Simulation summary

[r2SCAN] NaPt3O6 (sodium platinum oxide) [Cmmm]: formation energy = -0.86 eV/atom
[r2SCAN] Mg2TiRh5B2 (magnesium titanium rhodium boride) [P4/mbm]: formation energy = -0.69 eV/atom
[r2SCAN] K2DyHoO4 (potassium dysprosium holmium oxide) [P2/m]: formation energy = -3.05 eV/atom
[r2SCAN+U] Rb2BaNpO5 (rubidium barium neptunium oxide) [Immm]: formation energy = -2.70 eV/atom
[r2SCAN] Au2ZnIn2 intermetallic [Pmmn]: formation energy = -0.23 eV/atom
[r2SCAN] LaNiPtAl2 intermetallic [P4/nmm]: formation energy = -0.89 eV/atom
[r2SCAN+rVV10] Ba2Pd3ZnSb4 [P-4m2]: formation energy = -0.82 eV/atom
[r2SCAN] Ca2Au3Zn4Ga [P-4m2]: formation energy = -0.50 eV/atom
[r2SCAN] Cs2PuO3 [Cmc21]: formation energy = -2.44 eV/atom
[r2SCAN] ZrNbCo2 intermetallic [P2_1/m]: formation energy = -0.14 eV/atom
[r2SCAN] KNaPtP2 (potassium sodium platinum phosphide) [Cmcm]: formation energy = -0.65 eV/atom
[r2SCAN] Ti2AuC (titanium gold carbide) [R-3m]: formation energy = -0.73 eV/atom